First-principles data

r2SCAN+rVV10 run on CuCl2 surface with (001) orientation, reaction Cu(hfac)* + Cl* → Cu vacancy + CuCl(hfac)(g) at a top Cu atom (originally bonded to 4 Cl), 1.67 nm² surface cell (remark: not checked against measurements; a lower magnetic state may exist) finished: desorption energy of the etch product = 1.74 eV
rev-vdW-DF2 run on atomic chlorine on the Ru/Si-terminated (110) face of CsCl-structured RuSi, surface cell area 0.97 nm² (remark: not checked against measurements) finished: mean formation energy per adsorbate (8.2 per nm², against Cl2(g)) = -1.56 eV, mean formation energy per adsorbate (9.3 per nm², against Cl2(g)) = -1.49 eV, mean formation energy per adsorbate (10.3 per nm², against Cl2(g)) = -1.34 eV, mean formation energy per adsorbate (12.3 per nm², against Cl2(g)) = -1.09 eV
r2SCAN+rVV10 run on Ru(0001)-(1×1)-H with H in all fcc hollows, N atom (in C6H16N, which has no bond to the surface; bonded to H and 3 C) of reacted NEt3 (turned into C6H16N (with H from the slab, with no bond to the surface)), surface concentration Γ = 0.99 nm⁻² (remark: other products may be lower) finished: bond length N-H = 1.05 Å, bond length N-C = 1.51 Å, height above the adsorbate-free surface's top heavy atom = 3.5 Å
r2SCAN+rVV10 run on polar o-phase (Pca21) HfO2 (011) film with 8 layers of metal ions and vacuum on both sides, polar c axis, +3% in-plane biaxial strain, unpassivated, face labels refer to the polarization before relaxation (remark: this method missed its lab check; the film left that phase as it relaxed, and what it became depends on the search) finished: change from the bulk in the spacing between cation layers 1 and 2 (counted from the polarization's positive face) = -40.6 %, change from the bulk in the spacing between cation layers 2 and 3 (counted from the polarization's positive face) = 44.9 %, change from the bulk in the spacing between cation layers 3 and 4 (counted from the polarization's positive face) = -33.2 %, change from the bulk in the spacing between cation layers 4 and 5 (counted from the polarization's positive face) = 40.2 %, change from the bulk in the spacing between cation layers 5 and 6 (counted from the polarization's positive face) = -33.2 %, change from the bulk in the spacing between cation layers 6 and 7 (counted from the polarization's positive face) = 44.9 %
DFT-r2SCAN run on low-density amorphous structure of InGaZnO4 at 4.75 grams per cubic centimetre, Ga atom (bonded to 4 O; 3.20 Å from the defect) at interstitial H (charge -1; as H on metal; nearest metals In at 1.9 Å, In at 2.1 Å, In at 2.8 Å, In at 2.8 Å and Zn at 2.9 Å) (remark: not checked against measurements; a learned potential made the glass; the structure isn't a minimum in HSE06; usually not the lowest form at this charge; without the cell's charged background, about 0.2 eV higher per unit of positive charge; with the core hole its sign may differ) finished: initial-state Ga 1s binding-energy shift (relative to its element's mean in the defect-free film) = -0.28 eV, initial-state Ga 1s binding-energy shift (relative to the same atom without the defect) = -0.11 eV
rev-vdW-DF2 run on SiH3N(C(CH3)(NCH3))(CH3) adsorbate on the Cu(111) slab (remark: some starts fell apart, so it may be short-lived) finished: longest Si-H bond length within the adsorbate = 1.66 Å
RPBE//r2SCAN+rVV10 run on clean (10-10)-oriented slab of wurtzite ZnO, reaction Zn* + TaF5(g) → [1 Ta in Zn's place, with 3 F adsorbed]* + ZnF2(g) at a top Zn atom (originally bonded to 3 O), 1.34 nm² surface cell (remark: not checked against measurements) finished: reaction energy of the conversion = -0.07 eV
rev-vdW-DF2 run on S_Ti in γ-TiAl(110) (Al termination, site depth 4.2 Å), Miller indices refer to the four-atom cell finished: height of S above the clean surface's top atoms = -4.21 Å, displacement of S from the lattice site = 0.06 Å, distance from S to the nearest Ti = 2.43 Å, distance from S to the nearest Al = 2.89 Å, Bader charge of S = -1.37 e, largest displacement of a host atom = 0.44 Å
HSE06 on r2SCAN geometries run on non-crystalline In–Ga–Zn oxide with [In]:[Ga]:[Zn] = 2:1:2, In atom (neighbours O at 2.09, 2.15, 2.24, 2.26, 2.37 and 2.38 Å; nearest metal Ga at 3.11 Å; 5.3 Å from the defect) at an O vacancy (charge +1; the missing O was bonded to 1 In and 2 Ga; nearest metals Ga at 1.7 Å, Ga at 1.9 Å, In at 2.6 Å, Ga at 3.1 Å and Zn at 3.4 Å) (remark: not checked against measurements; a learned potential made the glass; this method's Ga and In couplings were 30 to 70% too small in two measured radicals; the isotropic part lacks core polarization; this form is never the stable one in HSE06) finished: isotropic ¹¹⁵In hyperfine coupling = 42.1 MHz, principal ¹¹⁵In hyperfine value (smallest in size) = 40.3 MHz, principal ¹¹⁵In hyperfine value (middle in size) = 40.6 MHz, principal ¹¹⁵In hyperfine value (largest in size) = 45.4 MHz
harmonic transition-state theory on optB88-vdW//rev-vdW-DF2 run on reaction Rh(MeCp)* → Rh(cyclo[C(CH2)CHCHCHCH])* + H* on Rh(211) (remark: the same calculation in rev-vdW-DF2 missed its lab check on barriers) finished: log10 of the forward rate constant in s⁻¹ (200 °C) = 7.7, log10 of the forward rate constant in s⁻¹ (300 °C) = 8.6, log10 of the forward rate constant in s⁻¹ (400 °C) = 9.3, log10 of the backward rate constant in s⁻¹ (300 °C, per site at unit coverages) = 5.5
optB88-vdW//rev-vdW-DF2 run on reaction CH2CH* → CH2C* + H* on Si-terminated ZrSi2(021) (axes c < a < b) (remark: not checked against measurements) finished: reaction energy (each species adsorbed separately) = 0.30 eV
HSE06-D3//r2SCAN+rVV10 run on CO on the α-cristobalite SiO2(101) facet with 4.9 Si–CH3 moieties per nm², adsorbed without dissociation, 0.61/nm² (remark: not checked against measurements; at best metastable, as a reacted form is lower in r2SCAN+rVV10) finished: adsorption energy (negative if bound) = -0.15 eV
ωB97M-V//PBE0-D3(BJ) run on gas-phase reaction PH2(tBu) → PH + isobutane (remark: not checked against measurements) finished: reaction enthalpy at 298 K = 203.1 kJ/mol, Gibbs energy of reaction at 298 K and 1 bar = 159 kJ/mol, Gibbs energy of reaction at 500 K and 1 bar = 130 kJ/mol, Gibbs energy of reaction at 700 K and 1 bar = 101 kJ/mol
scalar-relativistic LDA run on isolated system of one neutral sodium atom and one neutral antimony atom, lowest potential curve found, separated-atom asymptote set to zero (remark: not checked against measurements) finished: interaction energy (0.2 Å apart) = 10051.6 eV, interaction energy (0.25 Å apart) = 6184.5 eV, interaction energy (0.3 Å apart) = 4092.9 eV, interaction energy (0.35 Å apart) = 2852.9 eV, interaction energy (0.4 Å apart) = 2031.7 eV, interaction energy (0.45 Å apart) = 1463.4 eV
optB88-vdW//rev-vdW-DF2 run on surface reaction SiHCl3* → SiCl3* + H* on the Si-terminated PtSi(011) surface (axes b < a < c) (remark: not checked against measurements) finished: reaction energy (each species adsorbed separately) = -1.28 eV
scalar-relativistic LDA run on isolated system of one neutral potassium atom and one neutral rhenium atom, lowest potential curve found, separated-atom asymptote set to zero (remark: not checked against measurements) finished: interaction energy (0.3 Å apart) = 8163.7 eV, interaction energy (0.35 Å apart) = 5454.2 eV, interaction energy (0.4 Å apart) = 3753.4 eV, interaction energy (0.45 Å apart) = 2632.3 eV, interaction energy (0.5 Å apart) = 1889.3 eV, interaction energy (0.6 Å apart) = 1042.8 eV